Computed values

We ran LAK on r²SCAN geometries on an O atom (bonded to 1 In, 2 Ga and 1 Zn; 3.25 Å from the defect) at interstitial H (charge -1; as a hydroxyl; nearest metals Ga at 2.4 Å, Ga at 2.5 Å, In at 2.6 Å, Ga at 2.7 Å and In at 2.9 Å) in amorphous InGaZnO_x (In/Ga/Zn molar ratio 2/3/1) (remark: such values missed their lab check; a learned potential made the glass; it may ionize in a larger cell; metals trap two of the electrons, and in HSE06 such forms are almost never as stable as charge +1) and found that its ¹⁷O quadrupole coupling C_Q (eQV_zz/h) is 1.51 MHz. When the recoil ejection of F from the surface of monolayer of MoS2, then modified (added F: 2.9 per nm²) (kick along the outward normal to the F atom, which has 1 F-Mo bond to the surface and is outermost, 1.40 nm² cell at 0 K, one trajectory after a recoil of 5.591 eV) is calculated with r²SCAN molecular dynamics, the upward displacement of the F atom at 7.44 fs is 0.53 Å, the upward displacement of the F atom at 16.35 fs is 1.06 Å, the upward displacement of the F atom at 27.52 fs is 1.57 Å, the upward displacement of the F atom at 41.04 fs is 2.07 Å and the upward displacement of the F atom at 56.3 fs is 2.56 Å. We ran rev-vdW-DF2 on an ordered monolayer of the aminosilane C15H36N2Si (O-H* + R-SiMe2(NMe2) → O-SiMe2R* + HNMe2, R = 11-aminoundecyl) on OH-terminated α-quartz SiO2(0001) with 9.7 geminal OH groups per nm² (surface density 2.44 molecules per nm², 2 in each cell) (remark: this kind of calculation missed its lab check; such changes were mostly too negative) and found that its work function change upon coating (vacuum level shift, no band bending) is -0.62 eV. We ran HSE06-D3(BJ)//r²SCAN+rVV10 on a neutral N atom on Si's site in (001)-oriented silicon strained −3.0% in plane, with its 2×1 surface capped by hydrogen (2.22 nm² supercell) (remark: r2SCAN+rVV10 missed its lab check) and found that its segregation energy from the ninth atomic layer to the top atomic layer, with that site's H gone to the gas as ½ H2 (negative if favourable) is -1.44 eV. When SiH2I on PF3-precovered (2.9 nm⁻²) Ni-terminated δ-Ni2Si(100), b<a<c (surface cell area 1.05 nm²) is calculated with optB88-vdW//rev-vdW-DF2 (remark: the same calculation in rev-vdW-DF2 missed its lab check on clean surfaces; the layer rearranges into a higher form than its reference, and a lower one may exist; a pose with a barely broken bond is lower; an adsorbed state may be short-lived), the adsorption energy penalty vs. the clean surface (positive = weaker binding) is 0.24 eV. When gaseous RhI(CO)3 (name: tricarbonyliodorhodium) is calculated with binary-encounter-Bethe (BEB) theory on G0W0 levels//ωB97X-D3(BJ) (remark: not checked against measurements), the peak electron-impact total ionization cross section (TICS) is 20.1 Å² and the energy of the electron-impact ionisation cross-section maximum is 76 eV. When an ordered monolayer of the amine C18H39N (R-NH2 → RNH2*, R = octadecyl) on (110) face of bare tantalum (surface density 3.72 molecules per nm², 2 in each cell) is calculated with optB88-vdW on rev-vdW-DF2 geometries (remark: not checked against measurements), the reaction energy per molecule relative to the uncoated surface and gas-phase molecules (negative = favorable) is -3.15 eV. When the reaction SiH2Cl2(g) → SiHCl2* + H* (dissociative adsorption) at two top atoms that face each other across a trough (bare Si and bare Si) on otherwise hydrogen-terminated Si(110) surface (1.25 nm² surface cell) is calculated with rev-vdW-DF2//r²SCAN+rVV10 (remark: not checked against measurements), the pre-reaction adsorption energy, negative when bound is -0.27 eV and the reaction energy with the separated reactants as the zero of energy, to the product is -2.34 eV.